Simulation summary

formula & system & theory & remark & energy relative to the unstrained cell [meV/atom] \\
\hline
L21 AuAgZn$_{2}$ & (001) plane strained biaxially by +1.6% & BLYP & doubtful & -3.035 \\